Calculated properties

Rb2TeF7 in C2/c, No. 15
functional: HSE
theoretical Eg: 1.58 eV

Ni2Pd4P3 in Amm2
functional: r²SCAN
number of electrons in occupied 3d states per Ni atom: 8.8
occupied Ni 3d band centre relative to EF: -2.59 eV
number of electrons in occupied 4d states per Pd atom: 9.1
occupied Pd 4d band centre relative to EF: -3.93 eV
number of electrons in occupied 3p states per P atom: 3.7
occupied P 3p band centre relative to EF: -5.55 eV

CaSO4 in I4_1/a, No. 88
functional: r²SCAN
basal-plane hole effective mass: 5.7 m_0
hole effective mass along [001]: 6.4 m_0

LuCrO2 in P2/c, No. 13
functional: HSE
theoretical Eg: 0.44 eV

FrAuSe2 in P4/mbm
functional: r²SCAN+rVV10
energy spacing of the two uppermost valence bands: 0.00 eV

In3Se2S2 in C2/m
functional: r²SCAN+rVV10
wavelength of the dip in reflectivity: 720 nm
dip reflectivity R_dip: 14 %

Sr5In2As6 in Pbam, No. 55
functional: r²SCAN+rVV10
avg. Bader charge (Sr): 1.42 e
avg. Bader charge (In): 0.57 e
avg. Bader charge (As): -1.37 e

MgPdTe in Pnma, No. 62
functional: r²SCAN
lightness (L*): 67
a* (CIELAB colour): 2
b* value: -2
CIE 1976 a,b chroma: 3

Ag2BiAsS4 in Imma, No. 74
functional: r²SCAN
As quadrupolar coupling magnitude: 1.20 MHz
highest pure quadrupole resonance frequency of arsenic: 0.630 MHz

Li3Y2ScSe6 in C2/m, No. 12
functional: r²SCAN
effective mass of electrons: 0.55 m_0

RbCdPuS3 in P21/m
functional: r²SCAN+rVV10
spin splitting between the valence band edges: 1.82 eV
spin splitting between the conduction band edges: 0.53 eV

TaFeCoNi in Pmmm, No. 47
functional: r²SCAN
bulk resistivity times mean free path along the axis where the product is largest: 18.7 ×10⁻¹⁶ Ω m²
degree of transport spin polarisation: -51 %